* freestanding (110)-oriented rutile GeO₂ (P42/mnm) film 6 cation layers thick, 1 Si_Ge in a bare 2×1 cell of 36 Å², dopants in the first cation layer: LDA on r2SCAN+rVV10 geometries (remark: not checked against measurements) solution energy (taking up α-cristobalite and giving off rutile GeO2) 0.452 eV per Si, ΔE_vac(doped) − ΔE_vac(undoped) with ΔE_vac taken as dopant-side face minus far face 0.12 eV
* a free-standing (010) film of 6 cation layers cut from polar orthorhombic (Pca21) Hf0.5Zr0.5O2, polar axis c, Hf and Zr in alternate planes, 2×1 cell, bare, doped with 1 Si for Hf per 53 Å² cell, dopants in the second cation layer: r2SCAN+rVV10 (remark: not checked against measurements) Si solution energy E_sol (α-cristobalite as source, monoclinic HfO₂ as by-product) -0.124 eV per Si, ΔE_vac(doped) − ΔE_vac(undoped) with ΔE_vac taken as dopant-side face minus far face 0.13 eV